Calculations on Na2CaTa2Nb2O8 (space group P2/m) with DFT-HSE06 yield a theoretical minimum vertical gap between the valence and conduction bands of 2.23 eV. With DFT-r2SCAN, we obtain for a (100) slab of Cu2SiTe3 (space group Pnnm, orthorhombic) a specific surface energy of 0.23 J m-2. With derived from AMSET without the carriers' screening of phonons (r2SCAN's bands fitted to HSE06's, with spin-orbit coupling), and from the phonons' Boltzmann equation (r2SCAN), we obtain for Cs2BiVO6 (space group Pnma, orthorhombic) (temperature: 300) a peak n-type ZT at 900 K with the lattice thermal conductivity scaled from 300 K of 0.36. With DFT-r2SCAN, we obtain for Zr3B2C2 (space group R-3m, rhombohedral) a ρ_ph(300 K) along the best-conducting direction (r2SCAN) of 12.50 μΩ-cm, a resistivity anisotropy ρ_max/ρ_min (r2SCAN) of 1.10, an electrical resistivity due to phonon scattering at 77 K, calculated with Ziman's formula and the r2SCAN functional of 0.67 μΩ-cm, a temperature coefficient of resistivity (TCR) due to electron-phonon scattering at 300 K, calculated with r2SCAN of 0.516 % per K, a Drude mean free time of electrons at 300 K from the r2SCAN functional of 23.3 fs and a plasma energy ħω_p (r2SCAN) of 3.97 eV. Calculations on Cu4ZnTa3O12 (space group R3, rhombohedral) with r2SCAN+U yield a V/N of 10.9 Å3/atom. With Boltzmann equation in PET-MAD, on a structure that the potential relaxed and DFT didn't, we obtain for BeGeB22As24 (space group P-42m, tetragonal) (temperature: 300) a mean lattice thermal conductivity κ_L at 300 K (BTE, machine learning potential) of 238.85 W m⁻¹ K⁻¹, an isotropic average of κ_l at 300 K in the absence of isotopic disorder (MLFF-based Boltzmann transport calculation) of 261.35 W m⁻¹ K⁻¹, a mean frequency-normalised phonon linewidth at 300 K from MLIP-based Boltzmann transport of 0.05 %, a ratio of coherences' conductivity κ_C to total lattice thermal conductivity at 300 K (Boltzmann equation, machine-learned force field) of 0.45 %, a τ_4ph⁻¹/τ_tot⁻¹ for heat-carrying phonons at T = 300 K (machine-learned potential, Boltzmann equation) of 19.1 % and a κ-weighted median phonon MFP (MLIP, BTE, 300 K) of 424.2 nm. Calculations on monoclinic cupric oxide (space group C2/c, monoclinic) (temperature: 300) with Boltzmann equation in r2SCAN+U (remark: without scattering by spins) yield an average lattice thermal conductivity at 300 K (r2SCAN+U) of 53.7 W m⁻¹ K⁻¹, a κ_lat along the lowest-conductivity axis (T = 300 K, BTE, r²SCAN+U) of 34.43 W m⁻¹ K⁻¹ and a lattice thermal conductivity anisotropy κ_max/κ_min at 300 K (r2SCAN+U, BTE) of 2.00. As measured, it has a thermal conductivity of 13.5 W/(m K) (298 K). With DFT-r2SCAN, we obtain for Mg2RhAs (space group P63/mmc) a mass per unit volume of 5.44 g/cm³, a decomposition energy (negative if stable) of 163 meV atom⁻¹, an E_coh of 3.46 eV/atom and a DOS(E_F) of 0.28 per eV per atom.